Task: estimate the PBEsol on HSE06 geometries result for Ir incorporated on the Ti sublattice in tetragonal TiSrO<sub>3</sub> [I4/mcm] (charge 0, spin 1/2, about C1 symmetry) (remark: some of the distortion may be the host's own).
Answer: N↑ − N↓ summed over all Ir atoms 0.53 electrons, N↑ − N↓ summed over all O atoms 0.45 electrons, N↑ − N↓ summed over all Sr atoms 0.01 electrons and N↑ − N↓ summed over all Ti atoms 0.02 electrons

Task: estimate the r²SCAN on HSE06 geometries result for Ir incorporated on the Zr sublattice in monoclinic ZrO<sub>2</sub> [P2<sub>1</sub>/c] (charge +1, spin 1, about C1 symmetry) (remark: the ground state is unsure).
Answer: N↑ − N↓ summed over all Ir atoms 1.18 electrons, N↑ − N↓ summed over all O atoms 0.79 electrons and N↑ − N↓ summed over all Zr atoms 0.03 electrons